We ran PBEsol on CuBiO4 (I-4) (remark: doubtful: two programs disagree under PBEsol) and found that its calculated band gap Eg is 0.1 eV.
We ran r2SCAN on Pt4S5Te3 (P3m1) and found that its DOS within ~0.4 eV of EF is 0.211 states/eV per atom.